Computed values

Calculations on Hg₂MgSTeSe [Cm] with MACE-MPA-0 (machine-learned potential) yield an E_f of -0.5 eV per atom.
With PBEsol, we obtain for a Ga substitutional on Pt in Cr3Si-type PtMo₃ (1 in 8) an average DOS within approximately ±0.4 eV of the Fermi level of 0.924 states/eV per atom.
With HSE06, we obtain for the RbCsH₂Cl₄ (100) surface [I422] (3.6 Å film) an extent of the slab's atomic coordinates along the surface normal of 1.615 Å and a shortest interatomic contact of 1.555 Å.
With r2SCAN, we obtain for a neutral Zr-on-Pt antisite (next to 6 Al and 3 Zr) in ZrPtAl [P-62c] (36-atom cell, from the pure elements) an E_f of 4.1 eV.
With r2SCAN, we obtain for a neutral Y vacancy in Y₃MgBa₃Se₈ [R-3m] (30-atom cell, from the pure elements) an E_f of 5.3 eV.
With PBEsol, we obtain for the SnMn₂Sr₂O₈ (110) surface [C2/m] (15.5 Å film) an electron affinity of 3.3 eV.
Calculations on a Cd substitutional on Ga (site 1 of 2) in Al₆Ga₃Ag₂ [R-3m] (1 in 12) with r2SCAN yield an energy of substitution of 0.3 eV.
With HSE06, we obtain for ordered Sn₀.₂₅Ge₀.₇₅ [R-3] a calculated band gap of 0.0 eV.
With vdW-DF2, we obtain for a Sn substitutional on Ge in Co₇Ti₄Ge₆ [Im-3m] (1 in 12) an average DOS within approximately ±0.4 eV of the Fermi level of 0.825 states/eV per atom.
With PET-OMat-S (machine-learned potential), we obtain for Pb₃AlCa₈Ba₄ [Cm] a vt (polycrystal) of 1.735 km/s and a θD from the mean sound velocity of 166.8 K.
Calculations on a neutral As vacancy (next to 2 Al and 2 Ga) in AlGa₅N₄As₂ [Cm] (36-atom cell, from the pure elements) with TM (remark: doubtful: it includes the strain energy of another functional's geometry) yield an E_f of 0.3 eV.
Calculations on AgAuHf [P4/nmm] with HSE06 yield an average DOS within approximately ±0.4 eV of the Fermi level of 0.343 states/eV per atom.
With LDA, we obtain for a Sb substitutional on Se in PtHfS₂Se₂ [P-3m1] (1 in 8) (remark: doubtful: the moment doesn't fit the electron count, so bands are partly filled on this k-mesh) a total spin magnetic moment of the cell of 0.811 Bohr magnetons and a maximum local spin moment of 0.299 Bohr magnetons.
With HSE06, we obtain for the ZrScPSe (11-20) surface [R3m] (7.3 Å film) (remark: doubtful: it includes the strain energy of another functional's geometry) a surface energy σ of 1.4 J/m2.
With HSE06, we obtain for the Pd₂P (111) surface [Fm-3m] (9.8 Å film) a vacuum work function of 4.4 eV.
With r2SCAN+D3(BJ), we obtain for NbSc₂NaN₄ [Fmm2] a harmonic mean of the directional hole effective masses of 1.738 m_e.